Computed values

[PBEsol+D3] 4H-ZnS in P63mc, (10-10) surface, 10.0 Å film (remark: doubtful: it includes the strain energy of another functional's geometry): E_surf = 0.89 J m-2
[PET-OMat-S+D3(BJ) (machine-learned potential)] orthorhombic MgSiN2 in Pna21, (010) surface, 9.7 Å film: E_surf = 2.44 J m-2